Task: estimate the r²SCAN+rVV10 result for hexagonal SrIn2As2 (P63/mmc, hexagonal) (remark: may be too low, without LO-TO splitting).
Answer: frequency of the highest phonon mode 217 cm-1

Q: What does r²SCAN+rVV10 give for monoclinic CuMgInTe3 (Cm, monoclinic)?
A: The frequency of the highest phonon mode is 279 cm-1, the highest long-wavelength LO phonon frequency ωLO is 279 cm-1, the phonon band center is 131 cm-1, the first-moment Debye temperature is 251 K, the maximum phonon gap is 54 cm-1 and the E_ZPE is 24.3 meV/atom.